Calculated properties

According to HISS, Sr on Hf's site in monoclinic HfO2 (space group P21/c) (net spin 0 μB at charge 0 and 1 μB at charge -1, in a metastable form at charge -1) (remark: one charge is never the lowest (negative U)) has a configuration coordinate displacement ΔQ for the 0/-1 transition of 6.43 amu^½ Å and a largest single-atom relaxation between charge states 0 and -1 of 1.10 Å. At the B3LYP-D4/C-PCM level, the transition state in the aqueous cleavage of the Si-C bond of SiF3-CH3 (a cluster model of a low-k organosilicate) by HF (no further explicit waters, etchant at 1 mol/L, direct path with no adduct; at this point: Si-F forms, Si-C breaks and H transfer) shows an internuclear distance of the scissile Si–C bond to the leaving group of 1.943 Å, an imaginary frequency (absolute value) of 892 1/cm, a silicon–fluorine separation along the forming bond of 1.864 Å and an angle θ between the incipient bond and the bond to the leaving group (LG) of 80 degrees. At the TASK on r2SCAN geometries level, InP (space group F-43m) doped with 7.3×10²⁰ cm⁻³ Mg occupying 3.7% of the In sublattice (periodic array of neutral dopants, at the undoped r2SCAN+rVV10 lattice, no spin-orbit coupling) (remark: not checked against measurements) shows a change in VBM energy due to doping, with the host atom cores as reference of 0.039 eV, a band-unfolding weight of the VBM state of 99 %, a proportion of the VBM wavefunction residing on Mg of 0.3 %, a doping-induced conduction band edge shift (aligned at the host cores) of 0.082 eV, a Bloch spectral weight of the CB edge of 95 % and a magnesium character of the conduction band edge of 0.1 %. At the DFT-HSE06 level, V_Ga in GaInO4Zn (space group P2/m, #10) (Ga and Zn ordered in rows, charge -2, spin 1/2, about Cs symmetry, nucleus: Ga with 5 O at 1.82 to 2.18 Å, 3.92 Å from the atom with the most spin, mean of 2 alike) (remark: this charge is never the stable one; a lower, rearranged state exists; the state is in doubt; the isotropic part lacks core polarization) shows a gallium-69 hyperfine parameter along the principal axis of weakest coupling of -3.83 MHz, a middle principal value of A(⁶⁹Ga) by magnitude of -5.82 MHz and a ⁶⁹Ga A-tensor eigenvalue of largest magnitude of -6.25 MHz.